We ran DFT-PBEsol on rubidium vanadium oxide (RbV2O5) in No. 59 and found that its volume is 15 Å3/atom.
When E-phase NiSiTi ((001) plane strained biaxially by +1%) is calculated with DFT (r2SCAN), the DOS near E_F (about ±0.4 eV) is 0.491 states/eV per atom.